Calculated properties

- AsGa2Sb (Aem2, #39): TM (remark: doubtful: it includes the strain energy of another functional's geometry) formation energy -0.18 eV per atom
- Nb3W (Immm, #71): DFT-HSE06 formation energy -0.02 eV per atom